DFT results

Crystal	Symmetry	System	Functional	Remark	Result
SnSi15	P3m1	neutral Si vacancy (V_Si) (site 2 of 15), 64-atom cell	DFT-PBEsol	-	density of states N(E) averaged over approximately E_F ± 0.4 eV 0.108 states/eV per atom
Ta3Mo2Cr3N4	P4mm	neutral Mo on the Cr site (Mo_Cr) (14-fold site), 48-atom cell	DFT-r2SCAN	-	density of states N(E) averaged over approximately E_F ± 0.4 eV 0.304 states/eV per atom; spin polarisation near the Fermi level 5.61 %; total spin magnetic moment of the cell 7.939 μ_B; highest spin magnetic moment among all atomic sites 2.342 μ_B
MgAuSb	I-4m2	Sn incorporated on the Sb sublattice (Sn_Sb), under -2% of biaxial strain in the (001) plane, 25% Sn	vdW-DF	doubtful: it relaxed to a cell whose proportions differ from the given one's by over 8%	density of states N(E) averaged over approximately E_F ± 0.4 eV 0.219 states/eV per atom
hcp aluminum	P6_3/mmc	substitutional Li impurity (Li_Al), 6.25% Li	DFT-r2SCAN	-	density of states N(E) averaged over approximately E_F ± 0.4 eV 0.393 states/eV per atom
Ti12AgIn3	P4/mmm	Cd incorporated on the In sublattice (Cd_In) (site 2 of 2), 1 in 6	DFT-PBEsol	-	density of states N(E) averaged over approximately E_F ± 0.4 eV 1.323 states/eV per atom
La6Ir2PtNi	R3	Au substituting for Pt, 1 in 4	DFT-r2SCAN	-	density of states N(E) averaged over approximately E_F ± 0.4 eV 0.765 states/eV per atom
Mn2Fe2Co3Ni9	Pmm2	Au substituting for Ni (site 7 of 9), 11.1% Au	DFT (LDA)	-	density of states N(E) averaged over approximately E_F ± 0.4 eV 1.174 states/eV per atom; spin polarisation near the Fermi level -19.01 %; total spin magnetic moment of the cell 20.53 μ_B; highest spin magnetic moment among all atomic sites 3.088 μ_B
HfNbMnCo	F-43m	neutral Mn on the Co site (Mn_Co), 32-atom cell	DFT-PBEsol	-	density of states N(E) averaged over approximately E_F ± 0.4 eV 0.693 states/eV per atom; spin polarisation near the Fermi level 23.46 %; total spin magnetic moment of the cell 6.461 μ_B; highest spin magnetic moment among all atomic sites 1.114 μ_B